Simulation summary

Ru1 Y3 Zn2 [Cmmm, orthorhombic] | DFT-r2SCAN | mean imaginary part of the interband dielectric function from 800 to 2500 nm: 33
Al4 Ge2 Pd1 Y1 [R3̄m, rhombohedral] | DFT-r2SCAN | mean imaginary part of the interband dielectric function from 800 to 2500 nm: 17